Calculated properties

When the LaScO₃ (112̄0) surface in P6̄m2 (t_film = 17.8 Å) is calculated with HISS, the EA is 3.9 eV.
We ran DFT-HSE06 on the ordered In₀.₅Al₁.₅NAs (112̄0) surface in P3m1 (t_film = 3.6 Å) and found that its EA is 3.2 eV.
We ran vdW-DF2 on the (010) surface of Si3Ge2Sn in Cm (8.0 Å film, hydrogen-capped) and found that its EA is 3.7 eV.
We ran optB88-vdW on a two-dimensional structure of ordered W₀.₅Mo₀.₅STe in P2/m (3L) (remark: doubtful) and found that its EA is 3.5 eV.
When the KVSe₂ (112̄0) surface in P6₃/mmc (t_film = 6.9 Å) is calculated with DFT-PBEsol (remark: doubtful: the cells may differ in a second way, such as a distortion that only some of them made, so their differences needn't come from the stated change), the EA is 2.8 eV.
When the PbBiO₂F (001) surface in P2₁/m (t_film = 14.4 Å) is calculated with HISS, the EA is 1.8 eV.
We ran DFT-HSE06 on the Mg₂Nb₂O₇ (010) surface in C2/m (t_film = 8.7 Å) and found that its EA is 2.8 eV.
When the point defect Pd_Cl× in a sheet of PdCl₂ (supercell of 36 atoms) is calculated with DFT-r2SCAN (remark: doubtful), the EA is 5.8 eV.
When a two-dimensional structure of HgTeCl is calculated with DFT-HSE06, the EA is 3.7 eV.
We ran HSEsol on the Cs₂PoI₆ (111) surface in Fm3̄m (t_film = 13.5 Å) and found that its EA is 3.9 eV.
We ran DFT-PBEsol on a (110) film of Ga2PAs (about 10 Å thick, with Sb for the outermost As) and found that its EA is 4.1 eV.
When the CuCd₂InSe₄ (010) surface in Cm (t_film = 10.5 Å) is calculated with DFT-HSE06, the EA is 4.1 eV.